DFT results

Compound; Case; Method; Remark; ¹³⁹La isotropic hyperfine coupling constant [MHz]; Anisotropic ¹³⁹La hyperfine coupling constant b (A∥ = a + 2b) [MHz]
A-lanthanum oxide; hydrogen-vacancy pair (H_i–V_O), charge -2, spin 3/2, on the O site with 4 La at a mean 2.39 Å, about C3v symmetry, nucleus: La with 7 O at 2.35 to 2.86 Å and 1 H at 2.44 Å, 6.07 Å from the atom with the most spin; HSE06; "hardly checked against measurements for such a metal; the ground state is unsure; the orbital term is left out, and may be large; the isotropic part lacks core polarization"; 13.8; 2.00